Calculated properties

r2SCAN+rVV10 with HSE06 band edges run on Fm-3m Ar(110) on Cmcm CaPtO3(110) finished: hole barrier from the film into the substrate = -4.86 eV, electron barrier from the substrate into the film = 2.44 eV
r2SCAN+rVV10 with HSE06 band edges run on BaTiO3(11-20) (R3m) with a MoO3(100) (Pnma) overlayer finished: hole barrier from the film into the substrate = -2.17 eV, electron barrier from the substrate into the film = -2.63 eV